{"formula": "Hf3TaC4", "sg": "Pm-3m", "xc": "PBEsol", "shear modulus (Hill average) [GPa]": 214.0, "Young's modulus (Hill average) [GPa]": 511.5, "highest zone-centre vibration of the computed cell [cm⁻¹]": 605.7, "energy of mixing from TaC and HfC in the Fm-3m structure [meV/atom]": -24.90, "Poisson's ratio (Hill average)": 0.195, "longitudinal speed of sound in a polycrystal [km/s]": 6.491}
{"formula": "antifluorite lithium sulfide", "sg": "Fm-3m, #225", "xc": "mBJ", "hole mass (harmonic mean over directions) [m_e]": 0.913}